Computed values

rearranged amorphous Al2O3 with F, recoil ejection of Al from the surface, Al launched straight out along the surface normal, E_recoil = 20.64 eV, 3×Al-O + 1×Al-F bonds, 2.74 Å under the highest atom, A = 1.11 nm², T = 0 K, one run; r2SCAN molecular dynamics (remark: a learned potential made the glass); net upward shift of the aluminum atom 4.5 fs into the trajectory 0.54 angstrom; net upward shift of the aluminum atom 9.26 fs into the trajectory 1.08 angstrom; net upward shift of the aluminum atom 13.56 fs into the trajectory 1.52 angstrom; net upward shift of the aluminum atom 19.34 fs into the trajectory 2.05 angstrom; net upward shift of the aluminum atom 26.11 fs into the trajectory 2.59 angstrom; net upward shift of the aluminum atom 32.48 fs into the trajectory 3.03 angstrom
wurtzite Zn0.67Mg0.33O(0001) film sandwiched between Al-terminated RuAl(001) electrodes under short-circuit conditions, 8 cation monolayers, ordered supercell with zigzag chains of the less abundant cation, CsCl-type RuAl strained to match the film in-plane, atomically abrupt single-domain model, layers indexed from the P-tail interface; r2SCAN+rVV10 (remark: not checked against measurements; the electrode is strained by up to 5.9%); layer-projected DOS at the Fermi energy, cation layer 7 0.015 per eV per cation; layer-projected DOS at the Fermi energy, cation layer 8 0.068 per eV per cation
MoP in P-6m2, dissolved Mn, rich limits set by the pure elements or spontaneous vacancies, ignoring other compounds; optB86b-vdW on r2SCAN geometries (remark: the same calculation in r2SCAN missed its lab check; this route is in doubt); activation energy for P-vacancy-mediated diffusion at equilibrium under Mo-rich conditions, referenced to the most stable site 4.52 eV; Q (V_P mechanism, equilibrium, P-rich, from the most stable site) 8.63 eV
magnesium aluminate spinel, gold-for-aluminum substitution (AuAl); HSE06 (remark: this charge state isn't settled); minimum Au–O interatomic distance in charge state -1 2.14 angstrom; Au displacement from the ideal lattice site, charge state -1 0.00 angstrom; minimum Au–O interatomic distance in charge state -2 2.10 angstrom; Au displacement from the ideal lattice site, charge state -2 0.74 angstrom; minimum Au–O interatomic distance in charge state -4 2.54 angstrom; Au displacement from the ideal lattice site, charge state -4 0.68 angstrom
complexation equilibrium [Fe(C6H4O2)(H2O)4](aq) + C6H4O2²⁻(aq) ⇌ [Fe(C6H4O2)2]²⁻(aq) + 4 H2O, ligand, in any protonation state: catecholate; r2SCAN-D4/SMD//B3LYP-D4 with no outer waters (remark: the same calculation in ωB97M-V/SMD missed its lab check; the method's mean absolute error on like measurements is 10.1 log units); log K for binding at 25 °C 21.2
amorphous indium gallium zinc oxide with an atomic ratio of In:Ga:Zn = 3:1:2, O atom (bonded to 1 In and 2 Ga; to 2 In and 2 Ga without the defect; 3.03 Å from the defect) at an O vacancy (charge +2; the missing O was bonded to 1 In, 1 Ga and 1 Zn; nearest metals Zn at 1.8 Å, Ga at 2.0 Å, In at 2.6 Å, In at 3.3 Å and In at 3.4 Å); r2SCAN (remark: such values missed their lab check; a learned potential made the glass; the structure isn't a minimum in HSE06); ¹⁷O quadrupole coupling constant (C_Q) 5.43 MHz; quadrupolar asymmetry parameter ηQ 0.14
reaction MoCp(CO)2(NO)* → Mo(cyclo[CCHCHCHCH])(CO)2(NO)* + H* on Mo(110) precovered with 4.6 NH per nm², simulation cell of 1.75 nm² in the surface plane; rev-vdW-DF2 (remark: this method missed its lab check on clean surfaces' barriers; an adsorbed state may be short-lived; the barrier may be far too high, as the path may not begin at the reactant's lowest pose); forward activation barrier from the adsorbed reactant 1.19 eV
polar o-phase (Pca21) ZrO2 containing uncompensated O vacancies at a site concentration of 3.12%, (001)-oriented film, +2% biaxial strain, Zr32O62 supercell; HSE06 on r2SCAN+rVV10 geometries (remark: not checked against measurements); computed bandgap energy (counting any defect levels) 2.14 eV
dissociation of adsorbed Ru(dmpd)2 into adsorbed Ru(CH3C(CH)CHC(CH2)CH3)(dmpd) and adsorbed H on Ru(10-15) carrying 5.9 preadsorbed NH per nm², 1.69 nm² cell, dmpd: 2,4-dimethylpentadienyl; optB88-vdW//rev-vdW-DF2 (remark: the same calculation in rev-vdW-DF2 missed its lab check on clean surfaces' barriers; the layer rearranges into a higher form than its reference, and a lower one may exist; the search may have missed a lower arrangement of the layer; it binds differently on the clean surface); change in transition-state energy from the clean surface, with both energies relative to the gas 3.04 eV
am-InGaZnO4, O atom (bonded to 3 In and 1 Zn; 3.81 Å from the defect) at an O vacancy holding one H (charge -1; as H on metal; the missing O was bonded to 1 In, 1 Ga and 1 Zn; nearest metals Zn at 1.7 Å, In at 1.9 Å, Ga at 2.3 Å, Ga at 2.6 Å and Ga at 3.1 Å); LAK on r2SCAN geometries (remark: such values missed their lab check; a learned potential made the glass; it may ionize in a larger cell; metals trap two of the electrons, and in HSE06 such forms are almost never as stable as charge +1); ¹⁷O quadrupole coupling constant (C_Q) -2.67 MHz
amorphous In-Ga oxide (In:Ga = 1:2), Ga atom (bonded to 6 O at 1.91 to 2.15 Å), defect-free, quenched sample 7; r2SCAN (remark: such values missed their lab check; a learned potential made the glass); ⁷¹Ga quadrupolar coupling constant C_Q 19.3 MHz; quadrupolar asymmetry parameter ηQ 0.17
HF2⁻-mediated Ta–O bond breaking with NH4⁺ participation in the Ta2O5 model compound TaO(OH)2-OTaO(OH)2 in water, route starting with metal binding of the new group, in 1 M pre-associated etchant with 3 extra explicit solvent waters; ωB97M-V/SMD//B3LYP-D4 (remark: this method missed its lab check; rough, as its top isn't a saddle; the metal has fewer neighbors than in many solids, so may react far more easily than its film; the metal may hold too few waters; ωB97M-V's barriers on metals are below measured ones; forms with a further bridge, which can be much lower, were left out); ΔE‡_elec(gas) contribution to ΔG‡ (25 °C) 54.1 kJ/mol; ΔΔG‡_solv (continuum model, 25 °C) 16.1 kJ/mol; zero-point energy contribution to the Gibbs free energy of activation at 25 °C -3.6 kJ/mol; thermal enthalpy contribution to ΔG‡ at 25 °C 0.5 kJ/mol; activation entropy term −TΔS‡ at 25 °C -3.8 kJ/mol
amorphous ternary oxide containing gallium and zinc in a mole ratio of 1 to 1, O atom (bonded to 1 Ga and 2 Zn; 2.72 Å from the defect) at an O vacancy holding one H (charge -1; as H on metal; the missing O was bonded to 2 Ga and 1 Zn; nearest metals Ga at 1.8 Å, Ga at 1.8 Å, Zn at 2.4 Å, Zn at 3.0 Å and Zn at 3.3 Å); r2SCAN (remark: not checked against measurements; a learned potential made the glass; metals trap two of the electrons; without the cell's charged background, about 0.2 eV higher per unit of positive charge; with the core hole its sign may differ); initial-state oxygen 1s core-electron binding energy minus its mean value in the film without defects -0.50 eV; initial-state O 1s core-level shift (CLS) from the same atom's binding energy in the pristine structure 0.05 eV
amorphous ternary oxide containing gallium and zinc in a mole ratio of 2 to 1, O atom (bonded to 1 Ga and 2 Zn; 2.54 Å from the defect) at an O vacancy holding one H (charge -1; as H on metal; the missing O was bonded to 3 Ga; nearest metals Ga at 1.6 Å, Ga at 1.7 Å, Ga at 2.2 Å, Zn at 3.3 Å and Ga at 3.5 Å); r2SCAN (remark: not checked against measurements; a learned potential made the glass; metals trap two of the electrons; without the cell's charged background, about 0.2 eV higher per unit of positive charge; with the core hole its sign may differ); initial-state oxygen 1s core-electron binding energy minus its mean value in the film without defects -0.44 eV; initial-state O 1s core-level shift (CLS) from the same atom's binding energy in the pristine structure -0.01 eV
hydroxylated wurtzite ZnO(0001), with 5.6 bridging OH per nm², surface Zn atom (bonded to 4 O; 1.3 Å below the adsorbate-free surface's top heavy atom; one of 3 alike) beside reacted AlMe3 (split into C2H6Al (on O) and CH3 (on Zn)), coverage 0.92 per nm²; PBEsol ΔSCF on r2SCAN+rVV10 geometries (remark: its lab check passed, but had no case like this; the slab has an unscreened polarization field; the slab's own field lowers the top's lines by roughly 0.2 eV against the substrate's; its calibration, in a metal, may not carry over; other products may be lower); EB(Zn 2p3/2) (adsorbate-free surface E_vac = 0, calibrated to one experimental line) 1024.37 eV
the aqueous cleavage of the Ge-Si bond of GeH3-SiH3 (a cluster model of SiGe) by water (helped by NH3), 3 further explicit waters, etchant at 1 mol/L, direct path with no adduct; ωB97M-V/SMD//B3LYP-D4 (remark: this method missed its lab check); G(reactant complex) − G(separated reactants) at 25 °C 29.1 kJ/mol; relative free energy of the post-cleavage intermediate carrying a new group on its center (25 °C, sum of isolated reactants set to zero) 136.8 kJ/mol; Gibbs free energy change from the isolated reactants to the second transition state (hydrogen transfer) at 25 °C 148.4 kJ/mol; ΔG(separated reactants → product complex) at 25 °C 24.3 kJ/mol
bilayer of H-WSeTe (Te-W-Se from the bottom) on H-WSeTe (Se-W-Te from the bottom) sliding from AbA BaB to AbA CbC stacking, site order: bottom to top, uppercase = anion; LDA (remark: not checked against measurements); in-plane lattice parameter a constrained to the monolayer value 3.363 angstrom; interlayer slip barrier from AbA BaB stacking 68.26 meV per unit cell; sliding barrier per area (initial stacking AbA BaB) 6.971 meV Å⁻²; sliding barrier height (initial stacking AbA CbC) 0.19 meV per unit cell; maximum interlayer shear stress τ_max (from AbA BaB stacking) 1234 MPa
aqueous [Au(C2H3N3)2(H2O)2]³⁺ ion, square planar, singlet, ligand bound by 2 ring N, protonated at ring N ×2; ligand, in any protonation state: 1,2,4-triazole; ωB97M-V/SMD//B3LYP-D4 with no outer waters; net atomic charge of gold from intrinsic atomic orbitals 1.52 e; mean intrinsic atomic orbital charge per 1,2,4-triazole ligand 0.48 e; mean IAO charge of the aqua ligands 0.26 e; IAO charge on the most positive H 0.475 e
amorphous indium gallium zinc oxide with an atomic ratio of In:Ga:Zn = 10:1:1, In atom (bonded to 6 O; 3.96 Å from the defect) at interstitial H (charge -1; as H on metal; nearest metals In at 1.8 Å, Zn at 2.2 Å, In at 2.8 Å, In at 3.2 Å and In at 3.2 Å); r2SCAN (remark: not checked against measurements; a learned potential made the glass; usually not the lowest form at this charge; includes a lasting rearrangement of the glass; without the cell's charged background, about 0.2 eV higher per unit of positive charge; with the core hole its sign may differ); initial-state indium 1s core-electron binding energy minus its mean value in the film without defects 0.83 eV; initial-state In 1s core-level shift (CLS) from the same atom's binding energy in the pristine structure 0.12 eV
aqueous Si–N bond cleavage in Si(NH2)2(OH)-NH2 (Si3N4 cluster model) by H2O with the assistance of NH3, 1 M etchant, +3 explicit H2O, direct reaction, no adduct formed; DLPNO-CCSD(T)/CBS//B3LYP-D4 plus ωB97M-V/SMD solvation (remark: this method missed its lab check; ωB97M-V's Si-N barriers are far below those from measured etch rates); maximum Gibbs energy rise from the reactants or any minimum to a later transition state at 25 °C 65.6 kJ/mol; decadic logarithm of the Eyring–Polanyi rate per bond in s⁻¹ at 25 °C with etchant at 1 mol dm⁻³ 1.3
2H-MoS2 in P63/mmc, Cl on S's site next to O on S's site, 2H polytype, at the measured lattice, charge +1, C3v symmetry, local vibrational mode: the 2nd highest of 3, 2-fold degenerate; HSE06; harmonic frequency ω 515 cm^-1
a-ZrO2/a-Al2O3 stack, O atom (bonded to 3 Al at 1.73 to 1.83 Å; 4.3 Å from the defect's centre; 3.1 Å into the amorphous Al2O3 from the interface) at an O vacancy (charge 0; 0.5 Å into the amorphous Al2O3 from the interface) in a stack; PBEsol ΔSCF on HSE06 geometries (remark: atoms' shifts narrowly missed their lab check; one small model of the interface); O 1s core-level shift relative to the same atom in the defect-free structure 0.01 eV; initial-state contribution to the O 1s core-level shift relative to the same atom without the defect 0.03 eV; final-state (screening) contribution to the O 1s binding energy shift relative to the same atom in the defect-free structure -0.02 eV
reaction CH2C* → CHC* + H* on Al-terminated D023-ZrAl3(110); harmonic transition-state theory on r2SCAN+rVV10//rev-vdW-DF2 (remark: the same calculation in rev-vdW-DF2 missed its lab check on barriers); lg(k_fwd/s⁻¹) at 200 °C 1.2; lg(k_fwd/s⁻¹) at 300 °C 3.3; lg(k_fwd/s⁻¹) at 400 °C 4.8; log10 of the reverse rate constant in s⁻¹ at 300 °C, per site at unit coverages 7.1
amorphous indium gallium zinc oxide with an atomic ratio of In:Ga:Zn = 2:1:3, Ga atom (neighbours O at 1.85, 1.92, 1.96, 1.99 and 2.00 Å; nearest metal Zn at 2.85 Å), melt-quench model no. 6, without defects; LAK ΔSCF on r2SCAN geometries (remark: not checked against measurements; a learned potential made the glass); Ga 2p BE shift vs. mean Ga BE of the defect-free film -0.30 eV
gaseous La(OH)(OiPr)2⁻, doublet, anion of: hydroxodiisopropoxolanthanum; ωB97X-D3(BJ); stockholder (Hirshfeld) charge on La 0.25 e; Hirshfeld charge of the hydroxo ligand -0.39 e; Hirshfeld charge on each isopropoxo ligand -0.43 e; Hirshfeld Nα − Nβ for the La atom 0.95; Hirshfeld spin on the coordinated OH group 0.01; Hirshfeld spin population on each isopropoxo ligand 0.02
the product complex of the gas-phase ligand exchange Al(C2H5)2(CH3) + Al(CH3)3 → Al(C2H5)(CH3)2 + Al(C2H5)(CH3)2, singlet; ωB97M-V//ωB97X-D3(BJ) (remark: not checked against measurements); ΔH_298 with respect to the isolated reactants -88.8 kJ/mol
tungsten trioxide in P2_1/c, bismuth-for-tungsten substitution (BiW); r2SCAN with HSE06 band edges (remark: spin-orbit coupling matters here, and is left out; the host's gap is unsure; this method missed its lab check); (−/3−) level relative to the valence band maximum 2.28 eV; (−/3−) level's depth below the conduction band minimum 0.82 eV
Zn substituting for Hf near the a-HfO2/a-InGa3Zn2O8 interface, 5.6 Å inside a-HfO2 from interface #2, 7 oxygen neighbours, Fermi level at the amorphous InGa3Zn2O8 VBM, relative to bulk hcp Zn and hcp Hf; HSE06 (remark: one site in one model; includes a wider rearrangement of the stack; a hybrid's energy for a metal is a doubtful reference; not checked against measurements); ΔEf, charge state -2 11.74 eV
BN in F-43m, Be on B's site next to Be on B's site, in its lowest form at each charge; HSEsol (remark: the pair may not be bound; not checked against measurements); relaxation volume at charge -2, Fermi level at the top of the valence band 5.6 Å^3; Ω_rel for q = -2 with EF at the conduction-band minimum 4.6 Å^3; min. slope of formation energy vs. (001) biaxial tensile strain across orientational variants of the defect, q = -2, EF = VBM -232 meV/%; maximum dE_f/dε over defect orientations for biaxial tensile strain in the (001) plane, q = -2, EF at the VBM -209 meV/%; minimum ∂E_form/∂ε over orientations, uniaxial tension along [110] with lateral relaxation, charge state -2, Fermi level at Ev -118 meV/%; max ∂E_form/∂ε for [110] uniaxial stress, tension positive, maximum taken over orientations, charge state q = -2, εF = VBM -99 meV/%
one Hf atom on free-standing monolayer 1H-NbS2 with two S vacancies, one in each face and as close as they can be, at the transition state for passing through; rev-vdW-DF2; energy cost of deforming the sheet 2.68 eV
Ge(100)-2×1 saturated with one OH and one H per dimer (OH groups aligned on one side of the row), band of the Hf-O stretch of OH bonded to Ge and Hf (mixed with the antisymmetric Hf-Cl stretch of Cl bonded to Hf; one mode per cell) at the reacting site after the step O-H* + HfCl4 → O-HfCl3* + HCl, lateral cell size 1.3 nm²; rev-vdW-DF2 (remark: not checked against measurements; the product may have lower forms); out-of-plane IR intensity per cell 3.0 km/mol
CuCl2(001), reaction Cu* + 2 Cl* + NH3(g) → Cu vacancy + CuCl(NH2)(g) + HCl(g) at a top Cu atom (originally bonded to 4 Cl), 1.67 nm² cell; HSE06-D3(BJ)//r2SCAN+rVV10 (remark: r2SCAN+rVV10 missed its lab check on which materials etch; a lower magnetic state may exist; its electronic state is in doubt); total reaction energy per atom removed 4.25 eV